First-principles data

r2SCAN run on Y3Rh5Ga2 (space group P4/mbm) finished: Bader partial charge averaged over Y sites = 1.69 e, Bader partial charge averaged over Rh sites = -1.11 e, Bader partial charge averaged over Ga sites = 0.25 e